Simulation summary

compound, space group, system, method, remark, work function [eV]
MnRhCoZn, F-43m, "(110) surface, 8.2 Å film", r²SCAN, doubtful, 4.45